Pt2InSb [P-6m2] | DFT-r2SCAN | VLT (10 nm film) 28 %